Computed values

Calculations on rhombohedral ScGa3 [R-3m, rhombohedral] with r²SCAN yield an Im ε_inter at ħω = 3 eV of 16 and an Im ε_inter at ħω = 5 eV of 9.9.
With r²SCAN, we obtain for monoclinic Sr2Ag2Sn [C2/c, monoclinic] an Im ε_inter at ħω = 3 eV of 7.0 and an Im ε_inter at ħω = 5 eV of 4.0.
With r2SCAN+rVV10, we obtain for orthorhombic LaAg2Sb2 [Cmcm, orthorhombic] an Im ε_inter at ħω = 3 eV of 14 and an Im ε_inter at ħω = 5 eV of 7.3.
With r²SCAN, we obtain for orthorhombic Ta4GaC2 [Cmcm, orthorhombic] an Im ε_inter at ħω = 0.5 eV of 67, an Im ε_inter at ħω = 0.75 eV of 45, an Im ε_inter at ħω = 1 eV of 37, an Im ε_inter at ħω = 1.25 eV of 28, an Im ε_inter at ħω = 1.5 eV of 26 and an Im ε_inter at ħω = 2 eV of 25.
Calculations on hexagonal CaNi2Al3 [P6/mmm, hexagonal] with r²SCAN yield an Im ε_inter at ħω = 0.5 eV of 82, an Im ε_inter at ħω = 0.75 eV of 44, an Im ε_inter at ħω = 1 eV of 19, an Im ε_inter at ħω = 1.25 eV of 10, an Im ε_inter at ħω = 1.5 eV of 8.4 and an Im ε_inter at ħω = 2 eV of 13.
With r2SCAN+U, we obtain for cubic BiCu3O4 [Pm-3n, cubic] an Im ε_inter at ħω = 0.5 eV of 16, an Im ε_inter at ħω = 0.75 eV of 4.1, an Im ε_inter at ħω = 1 eV of 2.0, an Im ε_inter at ħω = 1.25 eV of 0.90, an Im ε_inter at ħω = 1.5 eV of 0.37 and an Im ε_inter at ħω = 2 eV of 0.28.
With r2SCAN+rVV10, we obtain for rhombohedral Au2BiSb [R-3m, rhombohedral] an Im ε_inter at ħω = 0.5 eV of 127, an Im ε_inter at ħω = 0.75 eV of 38, an Im ε_inter at ħω = 1 eV of 25, an Im ε_inter at ħω = 1.25 eV of 28, an Im ε_inter at ħω = 1.5 eV of 27 and an Im ε_inter at ħω = 2 eV of 25.
Calculations on hexagonal TiMnGe [P-62m, hexagonal] with r²SCAN yield an Im ε_inter at ħω = 0.5 eV of 38, an Im ε_inter at ħω = 0.75 eV of 32, an Im ε_inter at ħω = 1 eV of 29, an Im ε_inter at ħω = 1.25 eV of 26, an Im ε_inter at ħω = 1.5 eV of 23 and an Im ε_inter at ħω = 2 eV of 25.
Calculations on hexagonal Sr7Au3 [P63mc, hexagonal] with r²SCAN yield an Im ε_inter at ħω = 0.5 eV of 56, an Im ε_inter at ħω = 0.75 eV of 42, an Im ε_inter at ħω = 1 eV of 33, an Im ε_inter at ħω = 1.25 eV of 25, an Im ε_inter at ħω = 1.5 eV of 17 and an Im ε_inter at ħω = 2 eV of 9.3.
With r²SCAN, we obtain for cubic ScNbFe2 [Fm-3m, cubic] an Im ε_inter at ħω = 3 eV of 21 and an Im ε_inter at ħω = 5 eV of 12.
Calculations on Sc3AgAl3Sn2 [P-62m] with r²SCAN yield an Im ε_inter at ħω = 0.5 eV of 29, an Im ε_inter at ħω = 0.75 eV of 23, an Im ε_inter at ħω = 1 eV of 32, an Im ε_inter at ħω = 1.25 eV of 32, an Im ε_inter at ħω = 1.5 eV of 32 and an Im ε_inter at ħω = 2 eV of 24.
With r²SCAN, we obtain for Heusler TmAu2In [Fm-3m] an Im ε_inter at ħω = 0.5 eV of 16, an Im ε_inter at ħω = 0.75 eV of 45, an Im ε_inter at ħω = 1 eV of 47, an Im ε_inter at ħω = 1.25 eV of 39, an Im ε_inter at ħω = 1.5 eV of 34 and an Im ε_inter at ħω = 2 eV of 10.
Calculations on tetragonal Y3Ni4B4N3 [I4/mmm, tetragonal] with r²SCAN yield an Im ε_inter at ħω = 3 eV of 9.1 and an Im ε_inter at ħω = 5 eV of 5.2.
Calculations on Sr3Ag3Zn2 [Cmcm] with r²SCAN yield an Im ε_inter at ħω = 0.5 eV of 90, an Im ε_inter at ħω = 0.75 eV of 51, an Im ε_inter at ħω = 1 eV of 39, an Im ε_inter at ħω = 1.25 eV of 24, an Im ε_inter at ħω = 1.5 eV of 17 and an Im ε_inter at ħω = 2 eV of 12.
With r²SCAN, we obtain for triclinic Cu6Zn2Ge [P-1, triclinic] an Im ε_inter at ħω = 0.5 eV of 114, an Im ε_inter at ħω = 0.75 eV of 77, an Im ε_inter at ħω = 1 eV of 36, an Im ε_inter at ħω = 1.25 eV of 24, an Im ε_inter at ħω = 1.5 eV of 17 and an Im ε_inter at ħω = 2 eV of 12.
Calculations on hexagonal CrCoAs [P-62m, hexagonal] with r²SCAN yield an Im ε_inter at ħω = 0.5 eV of 19, an Im ε_inter at ħω = 0.75 eV of 21, an Im ε_inter at ħω = 1 eV of 29, an Im ε_inter at ħω = 1.25 eV of 27, an Im ε_inter at ħω = 1.5 eV of 21 and an Im ε_inter at ħω = 2 eV of 22.
With r²SCAN, we obtain for LaNiRhGaP [P4/nmm] an Im ε_inter at ħω = 3 eV of 10 and an Im ε_inter at ħω = 5 eV of 8.4.
Calculations on monoclinic Au6GaGe2 [C2/m, monoclinic] with r²SCAN yield an Im ε_inter at ħω = 3 eV of 8.2 and an Im ε_inter at ħω = 5 eV of 5.0.
With r²SCAN, we obtain for tetragonal Ba2SrAg3O6 [P4/mmm, tetragonal] an Im ε_inter at ħω = 0.5 eV of 6.7, an Im ε_inter at ħω = 0.75 eV of 1.6, an Im ε_inter at ħω = 1 eV of 3.8, an Im ε_inter at ħω = 1.25 eV of 5.0, an Im ε_inter at ħω = 1.5 eV of 4.6 and an Im ε_inter at ħω = 2 eV of 1.6.
Calculations on tetragonal ordered BaRhSn0.5Si0.5 [P4mm, tetragonal] with r2SCAN+rVV10 yield an Im ε_inter at ħω = 0.5 eV of 16, an Im ε_inter at ħω = 0.75 eV of 26, an Im ε_inter at ħω = 1 eV of 27, an Im ε_inter at ħω = 1.25 eV of 23, an Im ε_inter at ħω = 1.5 eV of 15 and an Im ε_inter at ħω = 2 eV of 11.
Calculations on rhombohedral Ba2RhCu2 [R-3m, rhombohedral] with r2SCAN+rVV10 yield an Im ε_inter at ħω = 3 eV of 6.9 and an Im ε_inter at ħω = 5 eV of 3.6.
Calculations on trigonal Ti3TaGe2C2 [P3m1, trigonal] with r²SCAN yield an Im ε_inter at ħω = 3 eV of 15 and an Im ε_inter at ħω = 5 eV of 13.
Calculations on Pd8TeSe2 [C2/m] with r²SCAN yield an Im ε_inter at ħω = 3 eV of 13 and an Im ε_inter at ħω = 5 eV of 5.5.
With r²SCAN, we obtain for orthorhombic CaIrZnAl [Amm2, orthorhombic] an Im ε_inter at ħω = 0.5 eV of 92, an Im ε_inter at ħω = 0.75 eV of 60, an Im ε_inter at ħω = 1 eV of 31, an Im ε_inter at ħω = 1.25 eV of 24, an Im ε_inter at ħω = 1.5 eV of 21 and an Im ε_inter at ħω = 2 eV of 17.
With r²SCAN, we obtain for tetragonal NbNi6Zn [P4/mmm, tetragonal] an Im ε_inter at ħω = 0.5 eV of 31, an Im ε_inter at ħω = 0.75 eV of 45, an Im ε_inter at ħω = 1 eV of 63, an Im ε_inter at ħω = 1.25 eV of 55, an Im ε_inter at ħω = 1.5 eV of 53 and an Im ε_inter at ħω = 2 eV of 35.
Calculations on tetragonal V4W4Cr [I4/mmm, tetragonal] with r²SCAN yield an Im ε_inter at ħω = 0.5 eV of 62, an Im ε_inter at ħω = 0.75 eV of 44, an Im ε_inter at ħω = 1 eV of 33, an Im ε_inter at ħω = 1.25 eV of 29, an Im ε_inter at ħω = 1.5 eV of 29 and an Im ε_inter at ħω = 2 eV of 25.
With r²SCAN, we obtain for orthorhombic YPt [Cmcm, orthorhombic] an Im ε_inter at ħω = 3 eV of 13 and an Im ε_inter at ħω = 5 eV of 7.8.
Calculations on Ta3WMn2 [P4/mmm] with r²SCAN yield an Im ε_inter at ħω = 3 eV of 24 and an Im ε_inter at ħω = 5 eV of 17.
With r²SCAN, we obtain for cubic CaLa3Rh [Pm-3m, cubic] an Im ε_inter at ħω = 3 eV of 6.7 and an Im ε_inter at ħω = 5 eV of 3.8.
Calculations on hexagonal Ca3PtGa3Ge2 [P-62m, hexagonal] with r²SCAN yield an Im ε_inter at ħω = 0.5 eV of 7.4, an Im ε_inter at ħω = 0.75 eV of 15, an Im ε_inter at ħω = 1 eV of 16, an Im ε_inter at ħω = 1.25 eV of 22, an Im ε_inter at ħω = 1.5 eV of 23 and an Im ε_inter at ħω = 2 eV of 25.
Calculations on orthorhombic Zr3Rh2PdZn2Al [Amm2, orthorhombic] with r²SCAN yield an Im ε_inter at ħω = 0.5 eV of 106, an Im ε_inter at ħω = 0.75 eV of 43, an Im ε_inter at ħω = 1 eV of 35, an Im ε_inter at ħω = 1.25 eV of 22, an Im ε_inter at ħω = 1.5 eV of 23 and an Im ε_inter at ħω = 2 eV of 25.
Calculations on hexagonal Sr2Au3In6 [P-62m, hexagonal] with r²SCAN yield an Im ε_inter at ħω = 3 eV of 13 and an Im ε_inter at ħω = 5 eV of 3.7.